Simulation summary

| compound | symmetry | system | theory | remark | result |
|---|---|---|---|---|---|
| 3C-silicon carbide | - | Cl in an interstitial position (Cl_{i}), charge +1, no free-carrier scattering, 1e20 defects/cm³ | PBEsol (partly with r2SCAN force constants) + T-matrix and Boltzmann transport | the same calculation in r2SCAN missed its lab check on dopants that give free carriers; the defect's scattering is probably a little low; may not be converged in the phonon mesh; from a small supercell, whose images affect the defect strongly | lattice thermal conductivity at 300 K with defect scattering from force-constant changes only (defect mass neglected) 289 W m⁻¹ K⁻¹ |
| amorphous Si3N4 with surface densities of 4.3 NH2 and 4.3 NH per nm² | - | reaction N-H* + Ru(EtCp)(NC4H4) → N-Ru(EtCp)* + pyrrole (Ru(EtCp)(NC4H4) = (ethylcyclopentadienyl)(pyrrolyl)ruthenium) at a full inhibitor layer of acetic acid (bound by AcOH + NH2* → C2H3O2* + NH3; 4.3 per nm²), less one molecule per cell,, 1.16 nm² cell | r2SCAN+rVV10 | one patch of a glass that a learned potential made; the slab has a lower form | Bader charge of the reacting Ru atom at the transition state 0.78 e |
| BaZn5 | No. 63 | r2SCAN structure, axes c < b < a | PBEsol + Boltzmann transport with a constant mean free path | not checked against measurements | transverse orbital magnetoresistance Δρ/ρ at Bλ = 100 T nm (averaged over three axes) 3.9 %; transverse orbital magnetoresistance Δρ/ρ at Bλ = 1000 T nm (averaged over three axes) 78 %; longitudinal orbital MR (three-axis average, field × mean free path = 100 T nm) 1.5 %; longitudinal orbital MR (three-axis average, field × mean free path = 1000 T nm) 24 % |
| N_O in a-InGaZnO4 | - | at an O site originally bonded to Ga at 1.89 Å, Ga at 1.89 Å, In at 2.20 Å | HISS | a learned potential made the glass; not checked against measurements, and a related check on crystals missed; a single hole may be bound too weakly; one site in one model | (+/0) level's depth below the conduction band minimum 1.44 eV; (0/−) level's depth below the conduction band minimum 0.85 eV; (+/0) level relative to the valence band maximum 1.85 eV; (0/−) level relative to the valence band maximum 2.44 eV |
| atomic F adsorbed on α-cristobalite SiO2(101) with 4.9 NH2 per nm² | - | coverage 0.61 per nm², reacted: HF (with H from the surface, unbound) | rev-vdW-DF2//r2SCAN+rVV10 | not checked against measurements; the surface is metastable, as it has a lower form; other products may be lower | reactive chemisorption energy, gas-phase reference (negative = exothermic) -1.93 eV |
| amorphous In-Ga-O with In:Ga = 1:5 | - | O atom (bonded to 3 Ga; 3.75 Å from the defect) at interstitial H (charge -1; as a hydroxyl; nearest metals Ga at 2.3 Å, Ga at 2.4 Å, In at 2.6 Å, Ga at 2.8 Å and Ga at 3.0 Å) | DFT (r2SCAN) | not checked against measurements; a learned potential made the glass; metals trap two of the electrons, and in HSE06 such forms are almost never as stable as charge +1; without the cell's charged background, about 0.2 eV higher per unit of positive charge; with the core hole its sign may differ | initial-state O 1s binding energy relative to the average for oxygen in the defect-free film -0.38 eV; initial-state contribution to the O 1s binding energy shift, referenced to the same atom with no defect present 0.02 eV |
| reaction AlH3(N(CH3)3)* → AlH3* + N(CH3)3* on Ru(0001) precovered with 13.8 Al per nm² | - | 1.02 nm² cell | rev-vdW-DF2 | this method missed its lab check on clean surfaces' barriers; an adsorbed state may be short-lived; the surface itself rearranges; no saddle, as the path falls straight to the products; the top lies below the separated reactants or products | maximum energy along the proposed reaction path, relative to the adsorbed reactant -0.04 eV |
| aqueous Si–O scission in a Si(OSiH3)(OH)2-OSiH3 cluster used to model SiO2 (H2O as the attacking species, F⁻ as the assisting anion) | - | 3 further explicit waters, etchant at 1 mol/L, an alternative to the lowest path found, associative path | ωB97M-V/SMD//B3LYP-D4 | this method missed its lab check | Gibbs energy of activation at 25 °C taken as the largest increase from the reactants or any preceding minimum 72.3 kJ mol⁻¹ |
| HBr adsorbed on H-terminated Ge(100)-(2×1) with one H per dimer atom | - | coverage 0.78 per nm², intact | r2SCAN+rVV10 | not checked against measurements | ΔE_ads (negative means binding) -0.21 eV |
| peracetic acid (PAA) oxidation of the Si–Si bond of the Si model cluster SiF3–SiH3 in aqueous solution | - | 3 further explicit waters, etchant at 1 mol/L, multistep oxidation | LC-ωPBE-D3(BJ)/SMD//B3LYP-D4 | this method missed its lab check; the change with temperature is unreliable | log10 k (Eyring, per bond, k in s⁻¹, 80 °C, 1 M etchant) 0.7 |
| B-Ta2O5 | C2/c | interstitial Ar | DD-RSH-CAM | this charge state isn't settled | minimum Ar–O interatomic distance in charge state +4 2.54 Å; minimum Ar–O interatomic distance in charge state +3 2.56 Å; minimum Ar–O interatomic distance in charge state 0 2.34 Å; minimum Ar–O interatomic distance in charge state -1 2.34 Å |
| AlN (aluminum nitride) | No. 186 | ordered B-for-Al substitution (1 per 6 Al sites), wurtzite structure, neutral Al5BN6 cell of symmetry P31m, in tension along [0001], other stresses relaxed | DFT (r2SCAN) | - | strain energy at 8.8% tensile strain 81.9 meV/atom |